Calculated properties

Q: What does a collision-limit estimate on ωB97M(2)//PBE0-D3(BJ) give for the gas-phase reaction TeHMe → TeMe + H (remark: not checked against measurements; spin-orbit coupling is treated only roughly)?
A: The log10 of an upper bound on the high-pressure rate constant in s⁻¹ (200 °C) is -13.8, the log10 of an upper bound on the high-pressure rate constant in s⁻¹ (300 °C) is -8.6 and the log10 of an upper bound on the high-pressure rate constant in s⁻¹ (400 °C) is -5.0.

Task: estimate the a collision-limit estimate on PBE0-D3(BJ) result for the gas-phase reaction ZnCl2(py) → ZnCl2 + pyridine (py: pyridine) (remark: not checked against measurements).
Answer: log10 of an upper bound on the high-pressure rate constant in s⁻¹ (200 °C) 5.7, log10 of an upper bound on the high-pressure rate constant in s⁻¹ (300 °C) 7.7 and log10 of an upper bound on the high-pressure rate constant in s⁻¹ (400 °C) 9.2

Q: What does a collision-limit estimate on r2SCAN-D4//PBE0-D3(BJ) give for the gas-phase reaction NbFCl4 → NbCl4 + F (remark: not checked against measurements)?
A: The log10 of an upper bound on the high-pressure rate constant in s⁻¹ (200 °C) is -33.5, the log10 of an upper bound on the high-pressure rate constant in s⁻¹ (300 °C) is -24.6 and the log10 of an upper bound on the high-pressure rate constant in s⁻¹ (400 °C) is -18.4.

Task: estimate the a collision-limit estimate on ωB97M-V//PBE0-D3(BJ) result for the gas-phase reaction In(vinyl)Cl2 → InCl2 + vinyl (remark: not checked against measurements).
Answer: log10 of an upper bound on the high-pressure rate constant in s⁻¹ (200 °C) -13.5, log10 of an upper bound on the high-pressure rate constant in s⁻¹ (300 °C) -7.8 and log10 of an upper bound on the high-pressure rate constant in s⁻¹ (400 °C) -3.9